Crystal & Symmetry & Case & Theory & Remark & Result \\
\hline
SrZrTe₆ (strontium zirconium telluride) & - & 2D slab, biaxial in-plane strain ε = +1.2% & MACE-MPA-0 (machine-learned potential) & - & energy relative to the unstrained structure 2.975 meV per atom; mean in-plane stress (σxx + σyy)/2 (negative in compression) 1.633 N/m \\
TaNbC2 & R-3m & -1.5% biaxial strain in the (0001) plane & DFT-LDA & doubtful & energy relative to the unstrained structure 10.07 meV per atom \\
AlSc3O6 & R3 & +3% uniaxial strain along [0001], other dimensions held & DFT (PBE) & - & energy relative to the unstrained structure 7.563 meV per atom; applied uniaxial stress (σ > 0 for tension) 7.548 GPa \\
Ga₄N₃P & P3m1 & biaxially strained by -1.5% in the (101̄0) plane & GFN1-xTB (tight binding) & - & energy relative to the unstrained structure 3.607 meV per atom; mean biaxial stress (tension positive) -2.508 GPa \\
LaIr3 & R-3m & +1.6% biaxial strain in the (0001) plane, other dimensions held & PET-MAD-S 1.6 (machine-learned potential) & - & energy relative to the unstrained structure 9.632 meV per atom; mean biaxial stress (tension positive) 5.054 GPa \\
HfZrMo₂N₄ (hafnium zirconium molybdenum nitride) & P6̄m2 & +2% biaxial strain in (0001), no Poisson relaxation & DFT (PBE) & - & energy relative to the unstrained structure 16.99 meV per atom; mean biaxial stress (tension positive) 11.97 GPa \\
zinc blende cadmium telluride & F4̄3m & +2% biaxial strain in (111), no Poisson relaxation & CHGNet 0.3.0+D3(BJ) (machine-learned potential) & - & energy relative to the unstrained structure 5.894 meV per atom; mean biaxial stress (tension positive) 1.373 GPa \\
HfTiN₂ (hafnium titanium nitride) & C2/m & +4.5% biaxial strain in (100), no Poisson relaxation & MACE-MPA-0 (machine-learned potential) & - & energy relative to the unstrained structure 73.63 meV per atom; mean biaxial stress (tension positive) 22.59 GPa \\
In₂GeGa₂Te₅ & R3m & biaxially strained by -1.5% in the (0001) plane & DFT (PBEsol) & doubtful & energy relative to the unstrained structure 2.730 meV per atom \\
FeOCl-type titanium nitride bromide & - & -4.5% strain applied along the [001] axis & MACE-MPA-0+D3(BJ) (machine-learned potential) & - & energy relative to the unstrained structure 5.752 meV per atom; applied uniaxial stress (σ > 0 for tension) -2.564 GPa \\
Bi₂Se₃ (bismuth(III) selenide) & Pnma & biaxially strained by -2.4% in the (010) plane & MACE-MPA-0+D3(BJ) (machine-learned potential) & - & energy relative to the unstrained structure 5.962 meV per atom; mean biaxial stress (tension positive) -1.434 GPa \\
cubic STO & - & -0.5% strain applied along the [001] axis & AM05 & - & energy relative to the unstrained structure 0.276 meV per atom; applied uniaxial stress (σ > 0 for tension) -1.515 GPa \\
Ga₂In₂As₃Sb & Pm & biaxially strained by +1% in the (001) plane & PBEsol+D3(BJ) & - & energy relative to the unstrained structure 1.810 meV per atom; mean biaxial stress (tension positive) 1.167 GPa \\
CuInSe₂ (copper indium diselenide) & R3m & +1% strain applied along the [112̄0] axis & PET-OMat-S (machine-learned potential) & - & energy relative to the unstrained structure 0.446 meV per atom; applied uniaxial stress (σ > 0 for tension) 0.573 GPa \\
beta-quartz silica & - & +2% biaxial strain in (101̄0), no Poisson relaxation & DFT (PBEsol) & - & energy relative to the unstrained structure 9.945 meV per atom; mean biaxial stress (tension positive) 5.939 GPa \\
AgInW₂O₈ (silver indium tungstate) & P2/c & -2.4% biaxial strain in (001), no Poisson relaxation & DFT (PBEsol) & - & energy relative to the unstrained structure 13.23 meV per atom; mean biaxial stress (tension positive) -6.765 GPa \\
Mg₄CuSe₅ (magnesium copper selenide) & I4/mmm & biaxially strained by -0.75% in the (001) plane & PET-OMat-S (machine-learned potential) & - & energy relative to the unstrained structure 0.957 meV per atom; mean biaxial stress (tension positive) -1.031 GPa \\
PbGe₇ (lead germanide) & P3m1 & +1.2% strain applied along the [11̄00] axis & DFT (PBE) & doubtful & energy relative to the unstrained structure 0.977 meV per atom \\
Nb-Ru-Co compound Nb₂Ru₃Co₃ & P4̄m2 & +1% uniaxial deformation along [100], cell otherwise fixed & PET-OMat-S (machine-learned potential) & - & energy relative to the unstrained structure 1.210 meV per atom; applied uniaxial stress (σ > 0 for tension) 2.876 GPa \\
Pb₄SeTe₃ & R3̄m & biaxially strained by +1.2% in the (0001) plane & GFN1-xTB (tight binding) & - & energy relative to the unstrained structure 1.902 meV per atom; mean biaxial stress (tension positive) 0.870 GPa \\
In₃AlAs₄ (indium aluminum arsenide) & Cm & +1.5% shear deformation between [001] and [010] & DFT-LDA & - & energy relative to the unstrained structure 0.627 meV per atom; shear stress τ 0.518 GPa \\
Li₂GeWO₆ & R3̄ & +3.6% biaxial strain in (101̄0), no Poisson relaxation & PET-OMat-S (machine-learned potential) & - & energy relative to the unstrained structure 29.83 meV per atom; mean biaxial stress (tension positive) 12.38 GPa \\
Na₃ScCl₆ (sodium scandium chloride) & P2₁/c & -2.4% biaxial strain in (001), no Poisson relaxation & PET-OMAD-S (machine-learned potential) & - & energy relative to the unstrained structure 5.281 meV per atom; mean biaxial stress (tension positive) -1.603 GPa \\
Sb₄S₃SeTe₂ & - & 2D slab, +4% uniaxial strain along the shortest lattice vector & DFT (PBEsol) & - & energy relative to the unstrained structure 8.700 meV per atom; uniaxial stress as force per unit width (positive for tension) 2.448 N/m \\
Mo2S3Se & Imm2 & +1.5% biaxial strain in the (001) plane & PBE+D3(BJ) & - & energy relative to the unstrained structure 3.039 meV per atom; mean biaxial stress (tension positive) 1.956 GPa \\
Pb₄Sb₂S₅Te₂ & R3̄m & -0.8% strain applied along the [11̄00] axis & rev-vdW-DF2 & - & energy relative to the unstrained structure 0.351 meV per atom; applied uniaxial stress (σ > 0 for tension) -0.486 GPa \\
TiSiO4 & Pmma & +2.25% biaxial strain in the (001) plane & rigid-ion Morse (force field) & - & energy relative to the unstrained structure 5.691 meV per atom; mean biaxial stress (tension positive) 2.015 GPa \\
Hf-Au compound Hf₂Au & I4/mmm & biaxially strained by +1.5% in the (001) plane & PET-MAD-S 1.6 (machine-learned potential) & - & energy relative to the unstrained structure 1.666 meV per atom; mean biaxial stress (tension positive) 0.891 GPa \\
Nb₃WC₂ (niobium tungsten carbide) & Cm & +1% uniaxial deformation along [001], cell otherwise fixed & PET-OMat-S (machine-learned potential) & - & energy relative to the unstrained structure 1.734 meV per atom; applied uniaxial stress (σ > 0 for tension) 3.965 GPa \\
tetragonal SRO & I4/mcm & +1.6% biaxial strain in (001), no Poisson relaxation & MACE-MPA-0 (machine-learned potential) & - & energy relative to the unstrained structure 6.547 meV per atom; mean biaxial stress (tension positive) 5.043 GPa \\
HfZr3O8 & Pmm2 & +2% uniaxial strain along [010] & DFT (PBEsol) & - & energy relative to the unstrained structure 3.038 meV per atom; applied uniaxial stress (σ > 0 for tension) 4.578 GPa \\
Al₂InBP₄ & P3m1 & +1.5% uniaxial deformation along [0001], cell otherwise fixed & GFN1-xTB (tight binding) & - & energy relative to the unstrained structure 2.443 meV per atom; applied uniaxial stress (σ > 0 for tension) 2.559 GPa \\